{"compound": "rhombohedral ordered Ga0.5Al1.5O3", "space_group": "R-3", "method": "r²SCAN", "rms vibrational amplitude of gallium along a single axis at T = 298 K [Å]": 0.054, "rms vibrational amplitude of aluminum along a single axis at T = 298 K [Å]": 0.055, "rms vibrational amplitude of oxygen along a single axis at T = 298 K [Å]": 0.059}
{"compound": "monoclinic Pr3Si2O7Cl3", "space_group": "P21", "method": "r²SCAN", "rms vibrational amplitude of praseodymium along a single axis at T = 298 K [Å]": 0.076, "rms vibrational amplitude of silicon along a single axis at T = 298 K [Å]": 0.068, "rms vibrational amplitude of oxygen along a single axis at T = 298 K [Å]": 0.090, "rms vibrational amplitude of chlorine along a single axis at T = 298 K [Å]": 0.104}